Computed values

Within r2SCAN+rVV10, the etch step (*Si)2SnF2 → the surface without it + SnF2(g) (SnF2 leaving; once the site has reacted with 1 F2; Sn in place of the reacting Si atom) on Si(100)-(2×1), with one F on each dimer atom (1.18 nm² cell) (remark: the saddle covers only a later part of the step; the saddle may be that of another motion) is found to have a change in surface-normal dipole per cell at the TS vs. the pre-reaction surface (outward positive) of 0.70 e Å and a TS Hirshfeld charge (reacting Sn atom) of 0.62 e.